Pd2As on Ge(110) was studied in r2SCAN meta-GGA, where its interfacial energy per unit area (γ_int) equals 0.27 J/m².
TiB2 on a BP(110) substrate was studied in r2SCAN meta-GGA, where its interfacial energy per unit area (γ_int) equals 3.23 J/m².
Dy on an InAlP2(001) substrate was studied in r2SCAN meta-GGA, where its interfacial energy per unit area (γ_int) equals -2.91 J/m².
Within r2SCAN meta-GGA, Sc5Si3 on a Si(111) substrate, with Sb segregation is found to have an interfacial energy per unit area (γ_int) of 0.66 J/m².
Y5Si3 on an InAs(110) substrate was studied in r2SCAN meta-GGA, where its interfacial energy per unit area (γ_int) equals -1.12 J/m².
Within r2SCAN meta-GGA, Cr3Si on a Si(111) substrate, with In segregation is found to have an interfacial energy per unit area (γ_int) of 1.68 J/m².
Within r2SCAN meta-GGA, YCu5 on a Si(111) substrate is found to have an interfacial energy per unit area (γ_int) of 0.44 J/m².
VPt on InGaAs2(001) was studied in r2SCAN meta-GGA, where its interfacial energy per unit area (γ_int) equals 0.71 J/m².
Within r2SCAN meta-GGA, ZrSi2 on a Si(110) substrate is found to have an interfacial energy per unit area (γ_int) of 1.32 J/m².
Ti5Si3 on an O-terminated diamond(111) substrate was studied in r2SCAN meta-GGA, where its interfacial energy per unit area (γ_int) equals -5.30 J/m².
Within r2SCAN meta-GGA, V3Si on CdZnTe2(001) is found to have an interfacial energy per unit area (γ_int) of 1.22 J/m².
Within r2SCAN meta-GGA, ErGa2 on a SiGe(001) substrate is found to have an interfacial energy per unit area (γ_int) of 0.41 J/m².
PdBi2 on a SiGe(110) substrate was studied in r2SCAN meta-GGA, where its interfacial energy per unit area (γ_int) equals 0.56 J/m².
Zr3Ir on 6H-SiC(0001) was studied in r2SCAN meta-GGA, where its interfacial energy per unit area (γ_int) equals 0.58 J/m².
Pt3Sn on a ZnTe(001) substrate was studied in r2SCAN meta-GGA, where its interfacial energy per unit area (γ_int) equals 0.93 J/m².
IrO2 on 4H-SiC(000-1) was studied in r2SCAN meta-GGA, where its interfacial energy per unit area (γ_int) equals -3.69 J/m².